* H at the Σ11 (113)[1-10] symmetric tilt grain boundary in fcc Cu, one solute atom per 0.85 nm²: r2SCAN (remark: only its sign was checked against measurements) solute-induced change in the work of separation per solute atom in the Rice-Wang model, lowest-energy site on either fracture surface (negative = embrittling) -0.67 eV, change in the Griffith work of interfacial separation due to the solute (most stable site on either fracture surface) -0.13 J/m^2
* Sc at the bcc Mo Σ9 (114)[11̄0] symmetric tilt GB, one solute atom per 0.84 nm²: r2SCAN (remark: only its sign was checked against measurements) solute-induced change in the work of separation per solute atom in the Rice-Wang model, lowest-energy site on either fracture surface (negative = embrittling) -0.15 eV, change in the Griffith work of interfacial separation due to the solute (most stable site on either fracture surface) -0.03 J/m^2
* Cl impurity at the (101̄1) symmetric tilt boundary with [12̄10] tilt axis in hexagonal close-packed Ru, one solute atom per 0.66 nm²: r2SCAN (remark: only its sign was checked against measurements) Rice-Wang change in work of separation per solute atom, solute left in its as-cleaved position (negative if embrittling) -4.74 eV, Δ(2γ_int), solute left at its as-cleaved site -1.16 J/m^2